DFT results

bare Pt(111), MoO2Cl2 adsorbed, 1.07 nm² cell by transition-state theory on optB88-vdW//r²SCAN+rVV10 (remark: not checked against measurements; its electronic state is in doubt; the adsorbed molecule has a nearly broken bond) → Arrhenius activation energy for molecular desorption (250 °C) 1.10 eV, log10[k_des,mol (s⁻¹)] at 150 °C 4.5, log10[k_des,mol (s⁻¹)] at 250 °C 7.0, log10[k_des,mol (s⁻¹)] at 350 °C 8.7, log10[k_des,mol (s⁻¹)] at 450 °C 9.9
Cu2O(100) with bridging OH at an areal density of 5.6/nm², standing in for copper's native oxide, HfCl4 adsorbed on a full inhibitor layer of acetic acid (bound by AcOH + OH* → C2H3O2* + H2O; 5.6 per nm²), less one molecule per cell,, 1.43 nm² supercell by transition-state theory on r²SCAN+rVV10 (remark: not checked against measurements; with estimated vibrations) → Arrhenius activation energy for molecular desorption (250 °C) 1.90 eV, log10 A (s⁻¹), molecular desorption, 250 °C 17.4, log10[k_des,mol (s⁻¹)] at 150 °C -5.3, log10[k_des,mol (s⁻¹)] at 250 °C -0.9, log10[k_des,mol (s⁻¹)] at 350 °C 2.0